First-principles data

When Bi2 Ca1 F10 Sr6 (Cmmm, orthorhombic) is calculated with r2SCAN, the net magnetic moment is 0.00 μB per atom.
We ran r2SCAN on MnF2 (Pa-3) (temperature: 300) (remark: without scattering by spins) and found that its lattice thermal conductivity in its best direction at 300 K by the Boltzmann equation in r2SCAN is 3.44 W/(m K), its mean lattice thermal conductivity with one isotope of each element at 300 K by the Boltzmann equation in r2SCAN is 3.44 W/(m K), its lattice thermal conductivity along a at 300 K by the Boltzmann equation in r2SCAN is 3.44 W/(m K), its lattice thermal conductivity along b at 300 K by the Boltzmann equation in r2SCAN is 3.44 W/(m K) and its lattice thermal conductivity along c at 300 K by the Boltzmann equation in r2SCAN is 3.44 W/(m K). In experiments on MnF2 (P42/mnm), the thermal conductivity is 7.7 W/(m K) (single crystal, along a, 300 K).